Computed values

Task: estimate the r²SCAN+rVV10 result for CuIn5Se8 (space group P-42m).
Answer: V/N 28 Å^3/atom

Q: What does DFT-r2SCAN give for Ga<sub>6</sub>Fe<sub>6</sub>Sm (space group Immm, orthorhombic)?
A: The ρ<sub>calc</sub> is 8.02 g/cc, the decomposition energy (negative if stable) is 18 meV atom⁻¹ and the Fermi-level density of states is 0.44 per eV per atom.

Task: estimate the DFT-PBEsol result for In<sub>2</sub>RhLi (space group Fm-3m, cubic).
Answer: V/N 17 Å^3/atom

Task: estimate the DFT-r2SCAN result for Sc4Pt3Ga (space group Im-3m).
Answer: V/N 18 Å^3/atom

Q: What does r²SCAN+DMFT at 600 K with a fixed double counting give for Heusler SnMnRh<sub>2</sub> (double counting: fixed, kelvin: 600)?
A: The share of the density of states projected onto magnetic ions at the poorer gap edge in dynamical mean-field theory (0 if there is no gap or a wide band sets it) is 0.00 %.

Q: What does DFT-HSE06 give for CuGeAsTe (space group I2<sub>1</sub>2<sub>1</sub>2<sub>1</sub>, orthorhombic)?
A: The calculated E<sub>g</sub> is 0.5 eV.

Q: What does r²SCAN+rVV10 give for SbTe<sub>2</sub>Se<sub>6</sub> (space group C2/m, monoclinic)?
A: The V/N is 27 Å^3/atom.

Q: What does DFT-r2SCAN give for Ga<sub>16</sub>PdCo<sub>47</sub> (space group Fmm2, orthorhombic)?
A: The calculated E<sub>g</sub> is 0.0 eV.